ilmenite-type magnesium metastannate by r2SCAN -> optical permittivity ε_opt 3.57, lowest zone-center optical phonon frequency 160 cm-1, highest Γ-point phonon frequency including LO–TO splitting 693 cm-1
TaUC₂ (space group R3̄m, rhombohedral) by PBEsol -> calculated energy gap 0.0 eV
Ti₅As₃ (space group Pnma, orthorhombic) by r2SCAN -> G-modulus 59 GPa, Young's modulus 157 GPa
AlGaZnO₄ (space group Imma, orthorhombic), point defect Cr_{Ga} by the study of a defect (r2SCAN, against HSE06's band edges) -> defect formation enthalpy at mid-gap E_F under the growth conditions most favourable to the defect -0.08 eV
Mo₈ClF₄₇ (space group I4mm, tetragonal), (112) slab by r2SCAN+rVV10 -> surface energy σ 0.0 J/m2
Rb₃Nb(O₂)₄ (rubidium tetraperoxoniobate) (space group I4̄2m, tetragonal) by HSEsol -> calculated energy gap 4.6 eV
Y8MnSc18N27 (space group C2/m), (310) surface by r2SCAN -> surface energy σ 2.5 J/m2
AlInCu₂Te₄ (space group I4̄, tetragonal), point defect Tl_{Al} by the study of a defect (r2SCAN+rVV10, against HSE06's band edges) -> defect formation enthalpy at mid-gap E_F under the growth conditions most favourable to the defect 0.41 eV